Computed values

Task: estimate the DFT-LDA result for Sn substituting for Sb (5-fold site) in CuTi2Sb3 (P-4m2) (1 in 12).
Answer: N(E) within ~0.4 eV of E_F 0.765 states/eV per atom

Q: What does r2SCAN+rVV10 give for a neutral missing molybdenum atom (site 1 of 2) in titanium molybdenum selenide (TiMo₂Se₆) (P3m1, no. 156) (36-atom simulation cell)?
A: The N(E) within ~0.4 eV of E_F is 0.397 states/eV per atom.

Q: What does HSE06 hybrid DFT give for MoWSi₃C₅ (R3m, no. 160)?
A: The N(E) within ~0.4 eV of E_F is 0.270 states/eV per atom.

Q: What does rev-vdW-DF2 give for a neutral missing selenium atom (site 7 of 7) in ordered HfSe₁.₇₅Te₀.₂₅ (P3m1, no. 156) (36-atom simulation cell)?
A: The N(E) within ~0.4 eV of E_F is 0.329 states/eV per atom.

Q: What does DFT-LDA give for In₆As₅Sb (P1̄, no. 2)?
A: The N(E) within ~0.4 eV of E_F is 0.493 states/eV per atom.

Q: What does DFT-LDA give for an iron substitutional on copper (site 1 of 4) in intermetallic Mg₃ZrCu₈ (P3m1, no. 156) (site fraction 1/24)?
A: The N(E) within ~0.4 eV of E_F is 0.500 states/eV per atom, the near-E_F spin polarization is -11.92 %, the total spin moment m_s of the cell is 2.758 Bohr magnetons and the highest spin moment of any atom is 2.401 Bohr magnetons.

Task: estimate the r2SCAN+SOC result for a tantalum substitutional on niobium in intermetallic NbIr₂Rh (P4/mmm, no. 123) (12.5% Ta doping).
Answer: N(E) within ~0.4 eV of E_F 0.431 states/eV per atom

Task: estimate the r2SCAN meta-GGA result for an indium substitutional on tin in intermetallic Mg₇Sn (I4/mmm, no. 139) (site fraction 1/9).
Answer: N(E) within ~0.4 eV of E_F 0.367 states/eV per atom

Q: What does HSE06+D3(BJ) give for TaHf₃S₂Se₆ (P2/m, no. 10)?
A: The N(E) within ~0.4 eV of E_F is 0.219 states/eV per atom.

Q: What does HSEsol give for Ta3Nb2C2N3 (P3m1)?
A: The N(E) within ~0.4 eV of E_F is 0.346 states/eV per atom.

Task: estimate the DFT (PBEsol) result for Cd substituting for Zn in Mg3AuZn2 (P4/mmm) (1 in 8).
Answer: N(E) within ~0.4 eV of E_F 0.294 states/eV per atom

Q: What does r2SCAN+rVV10 give for Pb substituting for Mg in Mg4As3 (I-43d) (1 in 16)?
A: The N(E) within ~0.4 eV of E_F is 0.469 states/eV per atom.

Task: estimate the r2SCAN+rVV10 result for a rhodium substitutional on copper in intermetallic Cu₂Al₃ (P3̄m1, no. 164) (site fraction 1/18).
Answer: N(E) within ~0.4 eV of E_F 0.221 states/eV per atom

Task: estimate the HSE06 hybrid DFT result for a lithium substitutional on magnesium (site 5 of 5) in intermetallic Mg₁₅Y (P6̄m2, no. 187) (site fraction 1/30).
Answer: N(E) within ~0.4 eV of E_F 0.402 states/eV per atom

Q: What does AM05 give for Si substituting for As in Pd7CuAs2 (I4/mmm) (1 in 6)?
A: The N(E) within ~0.4 eV of E_F is 0.473 states/eV per atom.

Q: What does DFT (PBEsol) give for a neutral molybdenum-on-titanium antisite defect in intermetallic TiMoNi₂Al₄ (Pmm2, no. 25) (32-atom simulation cell)?
A: The N(E) within ~0.4 eV of E_F is 0.601 states/eV per atom.